## HfZr2Ru3 in P-3m1, (10-10) slab, t_film = 11.8 Å
HSE06 results
work function: 3.3 eV

## BiTeCl (bismuth telluride chloride) in P63mc, free-standing 2D crystal, number of layers: 1
rev-vdW-DF2 results
cleavage energy: 0.3 J/m2